Relaxed structures from a DFT study of gaseous VCl3(NiPr2); name: trichloro(diisopropylamido)vanadium

They can include metastable forms and fragments. An ion may have rearranged or come apart. Learned potentials proposed many of the starting structures.

The neutral form of VCl3(NiPr2) (6 C, 3 Cl, 14 H, 1 N and 1 V atoms, doublet), relaxed in ωB97X-D3(BJ):
25
pbc="F F F"
V 0.172 -0.415 -2.195
Cl -0.241 -2.537 -2.451
Cl -1.285 0.679 -3.348
Cl 2.147 0.27 -2.8
C -0.645 2.215 -0.067
C -0.839 0.749 0.321
C -2.286 0.28 0.169
N 0.065 -0.112 -0.459
C 1.092 -0.892 0.26
C 2.095 0.03 0.951
C 0.447 -1.919 1.19
H -1.267 2.859 0.574
H -0.938 2.383 -1.114
H 0.406 2.516 0.051
H -0.549 0.632 1.377
H -2.386 -0.779 0.452
H -2.625 0.394 -0.872
H -2.946 0.879 0.815
H 1.646 -1.455 -0.514
H 2.902 -0.567 1.402
H 2.542 0.725 0.225
H 1.62 0.613 1.755
H 1.224 -2.551 1.644
H -0.242 -2.567 0.628
H -0.109 -1.431 2.006

The cation of VCl3(NiPr2) (6 C, 3 Cl, 14 H, 1 N and 1 V atoms, charge +1, singlet), relaxed in ωB97X-D3(BJ):
25
pbc="F F F"
V 0.214 -0.439 -2.15
Cl -0.09 -2.497 -2.441
Cl -1.189 0.617 -3.235
Cl 2.139 0.136 -2.759
C -0.654 2.234 -0.066
C -0.864 0.769 0.308
C -2.306 0.288 0.166
N 0.054 -0.103 -0.479
C 1.099 -0.901 0.245
C 2.084 0.041 0.93
C 0.426 -1.918 1.161
H -1.245 2.862 0.618
H -0.992 2.444 -1.091
H 0.402 2.524 0.028
H -0.546 0.623 1.35
H -2.399 -0.777 0.421
H -2.689 0.447 -0.852
H -2.94 0.863 0.857
H 1.655 -1.463 -0.528
H 2.895 -0.556 1.37
H 2.529 0.746 0.212
H 1.605 0.608 1.742
H 1.2 -2.558 1.608
H -0.27 -2.562 0.603
H -0.118 -1.427 1.982

The anion of VCl3(NiPr2) (6 C, 3 Cl, 14 H, 1 N and 1 V atoms, charge -1, triplet), relaxed in ωB97X-D3(BJ):
25
pbc="F F F"
V 0.238 -0.474 -2.237
Cl -0.203 -2.683 -2.618
Cl -1.357 0.719 -3.371
Cl 2.267 0.278 -2.97
C -0.665 2.223 -0.055
C -0.841 0.75 0.332
C -2.298 0.299 0.183
N 0.054 -0.105 -0.437
C 1.068 -0.87 0.282
C 2.095 0.027 0.982
C 0.456 -1.918 1.219
H -1.318 2.875 0.552
H -0.917 2.364 -1.117
H 0.381 2.536 0.091
H -0.572 0.654 1.4
H -2.409 -0.75 0.498
H -2.607 0.373 -0.871
H -2.972 0.926 0.794
H 1.629 -1.437 -0.491
H 2.892 -0.574 1.452
H 2.554 0.706 0.248
H 1.622 0.633 1.773
H 1.24 -2.534 1.691
H -0.213 -2.578 0.646
H -0.126 -1.44 2.024

The neutral form of VCl2(NiPr2) (6 C, 2 Cl, 14 H, 1 N and 1 V atoms, triplet), relaxed in ωB97X-D3(BJ):
24
pbc="F F F"
V -1.848 -0.743 -0.557
Cl -2.674 -0.013 -2.498
Cl -2.666 -2.35 0.759
C 1.844 -1.185 0.742
C 1.032 -0.751 -0.478
C 0.668 -1.938 -1.372
N -0.221 -0.116 -0.098
C -0.271 1.078 0.736
C 0.531 2.24 0.153
C -1.761 1.43 0.857
H 1.253 -1.877 1.364
H 2.768 -1.697 0.429
H 2.134 -0.324 1.363
H 1.631 -0.038 -1.075
H 0.091 -1.606 -2.254
H 0.078 -2.682 -0.806
H 1.564 -2.454 -1.748
H 0.112 0.84 1.745
H 0.414 3.141 0.776
H 0.182 2.469 -0.866
H 1.604 2.002 0.107
H -2.357 0.568 1.236
H -2.167 1.781 -0.107
H -1.942 2.225 1.593

The cation of VCl2(NiPr2) (6 C, 2 Cl, 14 H, 1 N and 1 V atoms, charge +1, doublet), relaxed in ωB97X-D3(BJ):
24
pbc="F F F"
V -1.272 -0.158 -1.577
Cl -0.256 -0.912 -3.273
Cl -3.155 -0.878 -0.933
C -0.803 2.043 -1.06
C 0.066 1.332 0
C 1.539 1.7 -0.124
N -0.179 -0.099 -0.217
C 0.436 -1.141 0.616
C 0.078 -0.918 2.086
C 0.007 -2.515 0.112
H -0.738 3.136 -0.981
H -1.897 1.847 -0.941
H -0.461 1.841 -2.105
H -0.323 1.606 0.995
H 2.134 1.214 0.662
H 1.939 1.397 -1.104
H 1.665 2.788 -0.012
H 1.526 -1.034 0.48
H -1.014 -0.939 2.228
H 0.47 0.035 2.472
H 0.517 -1.724 2.691
H 0.528 -3.296 0.684
H -1.074 -2.669 0.249
H 0.266 -2.659 -0.948

The anion of VCl2(NiPr2) (6 C, 2 Cl, 14 H, 1 N and 1 V atoms, charge -1, quartet), relaxed in ωB97X-D3(BJ):
24
pbc="F F F"
V 1.772 0.116 1.306
Cl 1.757 -1.271 3.198
Cl 3.462 1.603 0.653
C -0.421 2.297 0.81
C -0.554 1.181 -0.23
C -0.133 1.694 -1.617
N 0.225 0.016 0.164
C -0.283 -1.235 -0.382
C -1.423 -1.801 0.481
C 0.843 -2.263 -0.514
H 0.629 2.626 0.892
H -0.748 1.941 1.8
H -1.027 3.176 0.531
H -1.631 0.911 -0.283
H 0.917 2.027 -1.578
H -0.206 0.893 -2.371
H -0.763 2.538 -1.953
H -0.687 -1.06 -1.403
H -1.859 -2.715 0.04
H -1.034 -2.039 1.485
H -2.231 -1.06 0.599
H 1.271 -2.497 0.475
H 0.472 -3.207 -0.951
H 1.649 -1.87 -1.154
